First-principles data

r²SCAN+rVV10 gives AgCs2In3Te6 (No. 15) a magnetic moment of 0.0 μB per atom. Boltzmann equation in r²SCAN+rVV10 gives K3VO4 (Pnma) (temperature: 300) a ⟨Γ/ω⟩ (phonon BTE, r2SCAN, 300 K) of 11.58 %. r²SCAN+rVV10 predicts that the (011) surface of Cs4HgCdSn2 (P-1) (remark: perhaps lowered by a distortion) has a specific surface energy of 0.2 J/m². r²SCAN+rVV10 predicts that Si10Ta2W3 (No. 139) has a calculated band gap of 0.0 eV. r²SCAN gives BiRh3Sn2 (No. 191) a magnetic moment of 0.0 μB per atom. r²SCAN predicts that Al2LuO6Sc (No. 73) has a bulk modulus of 183 GPa. HSE predicts that LaSc3Te6 (No. 36) has a HSE06 frequency of the most intense IR mode of 175 cm-1, an integrated molar absorption coefficient of the strongest IR line at the HSE06 level of 1518 km/mol per formula unit, a total IR intensity per unit volume (HSE06) of 12.05 km/mol per Å³, a fraction of the total IR intensity in the strongest line (HSE06) of 37 % and a highest Γ-point phonon frequency without LO–TO splitting (HSE06) of 272 cm-1. r²SCAN+rVV10 predicts that CsCu2NbTe4 (No. 5) has a volume per atom of 32 Å3/atom. r²SCAN gives Al5MgNiRh (No. 157) a shear modulus of elasticity of 62 GPa and a Young's modulus E of 159 GPa. r²SCAN predicts that the (010) facet of BBeMn2 (No. 38) has a work function Φ of 3.8 eV. r²SCAN+U gives O4SiV2 (No. 227) a shear modulus of elasticity of 109 GPa and a Young's modulus E of 277 GPa. r²SCAN+rVV10 gives BiCdIr (No. 216) a shear modulus of elasticity of 27 GPa and a Young's modulus E of 76 GPa.